First-principles data

r2SCAN shifted to the HSE06 gap gives PbZrF$_{6}$ (space group #67) a refractive index at 589 nm (along a) of 1.70, a refractive index at 589 nm (along b) of 1.72 and a refractive index at 589 nm (along c) of 1.71. r2SCAN+U+rVV10 shifted to the HSE06 gap gives Na$_{2}$InVBr$_{6}$ (space group #1) a refractive index at 589 nm (at 22° from c) of 1.68, a refractive index at 589 nm (at 50° from b) of 1.80 and a refractive index at 589 nm (at 42° from a) of 2.05. r2SCAN+rVV10 shifted to the HSE06 gap predicts that SrB2O(OH)6·2H2O (space group P-1) has a refractive index at 589 nm (at 41° from c) of 1.53, a refractive index at 589 nm (at 13° from b) of 1.54 and a refractive index at 589 nm (at 15° from a) of 1.55. r2SCAN+rVV10 shifted to the HSE06 gap gives GeSb2Te4 (space group R3m) a refractive index at 589 nm (across c) of 4.37 and a refractive index at 589 nm (along c) of 6.26. When GeSb2Te4 (amorphous) is measured, the refractive index is 4.1 (film, at 650 nm). When GeSb2Te4 (rock salt, Fm-3m) is measured, the refractive index is 3.6 (film, at 650 nm). r2SCAN shifted to the HSE06 gap predicts that EuHBr (space group #129) has a refractive index at 589 nm (across c) of 2.18 and a refractive index at 589 nm (along c) of 2.13. r2SCAN shifted to the HSE06 gap predicts that alpha-Mg$_{4}$B$_{2}$S$_{6}$O$_{25}$ has a refractive index at 589 nm (across c) of 1.59 and a refractive index at 589 nm (along c) of 1.60. r2SCAN+rVV10 shifted to the HSE06 gap gives NdYBr5 (space group P21/m) a refractive index at 589 nm (at 20° from a) of 1.87, a refractive index at 589 nm (along b) of 2.14 and a refractive index at 589 nm (at 20° from c) of 2.30. r2SCAN+rVV10 shifted to the HSE06 gap predicts that Rb$_{2}$PbSnBi$_{2}$ (space group #156) has a refractive index at 589 nm (across c) of 4.21 and a refractive index at 589 nm (along c) of 2.98. r2SCAN+rVV10 shifted to the HSE06 gap gives Na3Dy2YTe6 (space group C2/m) a refractive index at 589 nm (perpendicular to the ab plane) of 2.72, a refractive index at 589 nm (along b) of 3.02 and a refractive index at 589 nm (along a) of 3.02. r2SCAN+rVV10 shifted to the HSE06 gap predicts that Rb$_{2}$Au$_{2}$ZrTe$_{4}$ (space group #21) has a refractive index at 589 nm (along a) of 3.39, a refractive index at 589 nm (along b) of 3.45 and a refractive index at 589 nm (along c) of 3.31. r2SCAN+rVV10 shifted to the HSE06 gap gives Li$_{3}$NpPu$_{2}$Te$_{6}$ (space group #12) a refractive index at 589 nm (perpendicular to the ab plane) of 2.90, a refractive index at 589 nm (at 40° from b) of 3.40 and a refractive index at 589 nm (at 40° from a) of 3.55. r2SCAN shifted to the HSE06 gap + spin-orbit coupling gives Cs$_{2}$PaTeI$_{5}$ (space group #107) a refractive index at 589 nm (across c) of 2.31 and a refractive index at 589 nm (along c) of 2.46. r2SCAN shifted to the HSE06 gap predicts that Ac$_{2}$BiIrO$_{8}$ (space group #2) has a refractive index at 589 nm (at 25° from a) of 2.18, a refractive index at 589 nm (at 38° from b) of 2.52 and a refractive index at 589 nm (at 4° from c) of 2.69. r2SCAN shifted to the HSE06 gap predicts that SrCaSn (space group #129) has a refractive index at 589 nm (across c) of 3.53 and a refractive index at 589 nm (along c) of 4.74. r2SCAN+rVV10 shifted to the HSE06 gap predicts that C$_{2}$H$_{8}$Cl$_{2}$N$_{4}$O$_{2}$Zn (space group #2) has a refractive index at 589 nm (at 29° from c) of 1.61, a refractive index at 589 nm (at 28° from b) of 1.64 and a refractive index at 589 nm (at 37° from a) of 1.68. r2SCAN+rVV10 shifted to the HSE06 gap predicts that C44H30N4 (space group P-1) has a refractive index at 589 nm (at 40° from b) of 1.70, a refractive index at 589 nm (at 45° from a) of 3.31 and a refractive index at 589 nm (at 24° from c) of 5.85.